formula; case; method; remark; result
surface reaction Ir(CH2CHCH2)* + H* = Ir* + CH3CHCH2* on the (100) facet of Ir; -; r2SCAN+rVV10//rev-vdW-DF2; "the same calculation in rev-vdW-DF2 missed its lab check; the saddle is only one stage's, and another may be higher; DFT didn't follow the whole path; an earlier saddle may be higher"; activation energy relative to the separately adsorbed reactants 1.19 eV
reaction Rh(CH2CHCH2)3* + O* → Rh(CH2CHCH2)2* + CH2CH(CH2)O* on Rh(211) precovered with 7.9 O per nm²; surface cell area 1.78 nm²; optB88-vdW//rev-vdW-DF2; "the same calculation in rev-vdW-DF2 missed its lab check on clean surfaces' barriers; the layer rearranges into a higher form than its reference, and a lower one may exist; the barrier may be far too high, as the path may not begin at the reactant's lowest pose; the surface itself rearranges; only an estimate, as no saddle converged"; activation energy relative to the separately adsorbed reactants 2.26 eV
the reaction CH3CH2OH* + O* → CH3CH2O* + OH* on Mo(110) precovered with 10.7 O per nm²; 1.12 nm² cell; rev-vdW-DF2; "this method missed its lab check on clean surfaces' barriers; the layer has a lower arrangement that the search missed; the layer rearranges into a higher form than its reference, and a lower one may exist"; "activation energy relative to the separately adsorbed reactants 0.65 eV; reverse activation barrier from the separately adsorbed products 1.33 eV; transition-state energy relative to that on the clean surface, both referenced to the gas phase 0.73 eV"